DFT results

Task: estimate the DFT (PBEsol) result for the (130) surface of CoNi2Si6 [Cmcm] (no spin).
Answer: surface energy per unit area 1.65 J/m2

Q: What does r2SCAN+rVV10 give for the (10-14) facet of SiPF7 [No. 160]?
A: The surface energy per unit area is 0.10 J/m2.

Q: What does DFT (PBEsol) give for the (010) surface of CaGa2O4 [P212121]?
A: The surface energy per unit area is 0.99 J/m2.

Task: estimate the DFT (PBEsol) result for the (101) facet of zirconium nitride Zr4N3 [No. 123].
Answer: surface energy per unit area 2.10 J/m2